Simulation summary

When a random alloy of Pd0.254Al0.746 (Fm-3m) is calculated with r2SCAN, the formation energy is -0.41 eV per atom.